Calculated properties

With r2SCAN, we obtain for F substituting for B in Ti2ReB2 [P4/mbm] (12.5% F) a mean density of states in a window of roughly ±0.4 eV centred on E<sub>F</sub> of 0.339 states/eV per atom.

With PBEsol, we obtain for a Ba<sub>i</sub><sup>0</sup> center in ordered Na<sub>0.5</sub>Li<sub>0.5</sub>Ba<sub>3</sub>N [P-6m2, #187] (30-atom cell) a mean density of states in a window of roughly ±0.4 eV centred on E<sub>F</sub> of 0.853 states/eV per atom.

With LDA, we obtain for a V<sub>Te</sub><sup>0</sup> center (site 3 of 3) in ordered HfSe<sub>0.5</sub>Te<sub>1.5</sub> [P3m1, #156] (24-atom cell) a mean density of states in a window of roughly ±0.4 eV centred on E<sub>F</sub> of 0.356 states/eV per atom.

With PBEsol, we obtain for ordered Si<sub>0.5</sub>Sn<sub>0.5</sub> [I-4m2, #119] a mean density of states in a window of roughly ±0.4 eV centred on E<sub>F</sub> of 0.149 states/eV per atom.